DFT results

We ran PBE+D3(BJ) on In2GaAlP2As2 (space group P1, No. 1) (remark: doubtful: it includes the strain energy of another functional's geometry) and found that its total energy with respect to the Pm configuration with 62% unlike-atom pairs is 0.271 meV/atom.

When In4NPAs2 (space group P1, No. 1) is calculated with SCAN (remark: doubtful: it includes the strain energy of another functional's geometry), the total energy with respect to the Pm configuration with 62% unlike-atom pairs is 5.270 meV/atom.

We ran r2SCAN+D3(BJ) on In2Ga2P2SbAs (space group Cm, No. 8) (remark: doubtful: it includes the strain energy of another functional's geometry) and found that its total energy with respect to the Pm configuration with 62% unlike-atom pairs is 16.39 meV/atom.